We ran DFT (LDA) on ordered Cd0.75Zn0.25Se0.25Te0.75 [No. 160] (at 1 GPa) and found that its hole mass (harmonic mean over directions) is 0.158 m_e. We ran DFT-HSE06 on In2Ga2SSe3 [P3m1] (-3% uniaxial strain along [11-20], other dimensions held) and found that its theoretical smallest direct gap is 1.482 eV. When SbB2N3 [No. 12] is calculated with LDA+SOC (remark: doubtful: it includes the strain energy of another functional's geometry), the formation energy is -0.56 eV per atom. We ran PBE+U on Li2MnF6 [No. 163] (+4.5% uniaxial strain along [0001]) and found that its largest spin moment on one atom is 2.960 μB. When In3GaP2As2 [Cm] (+4.5% biaxial strain in the (001) plane) is calculated with DFT-PBEsol, the energy relative to the unstrained cell is 30.40 meV/atom and the mean in-plane stress, positive in tension is 4.220 GPa. We ran DFT-PBE on YSc2InN4 [No. 160] and found that its formation energy is -1.25 eV per atom. We ran DFT-PBEsol on orthorhombic NiGe [Pnma] (-0.8% uniaxial strain along [100]) and found that its longest distance from Ge to its first shell of neighbours is 2.489 Å. When pyrite-type IrO2 (+2% biaxial strain in the (111) plane) is calculated with DFT-PBEsol, the lattice constant a is 4.904 Å, the density is 12.64 g/cm³, the mean distance to the nearest neighbour is 1.994 Å, the shortest distance from Ir to its first shell of neighbours is 1.984 Å, the longest distance from Ir to its first shell of neighbours is 2.028 Å and the strain normal to the (111) plane is -1.482 %. As measured, unstrained IrO2 (P42/mnm) has a density of 11.7 g/cm³. When CsCl-type GdAg is calculated with PBEsol+U (remark: without LO-TO splitting), the highest zone-center phonon frequency is 110 cm⁻¹. We ran DFT (LDA) on NiPdGeSi [No. 6] and found that its formation energy is -0.52 eV per atom. When W2TiRuO8 [No. 6] (+0.5% biaxial strain in the (001) plane) is calculated with PET-OMAD-S (machine-learned potential), the energy relative to the unstrained cell is 0.491 meV/atom and the mean in-plane stress, positive in tension is 1.324 GPa. When hexagonal Li3P [No. 194] is calculated with DFT-r2SCAN (remark: without LO-TO splitting), the highest zone-center phonon frequency is 492 cm⁻¹.